Simulation summary

According to LDA on r2SCAN+rVV10 geometries, a free-standing (100) film of 6 cation layers cut from polar orthorhombic (Pca21) Hf0.5Zr0.5O2 (polar axis c, Hf and Zr in alternate planes, with 3 H2O taken up on each face per 26 Å² cell) (remark: not checked against measurements) has an energy relative to the bulk monoclinic (P21/c) phase and free H2O at 0 K of -237.9 meV per cation and an energy of the crystal that it was cut from relative to the bulk monoclinic (P21/c) phase of 43.3 meV per cation.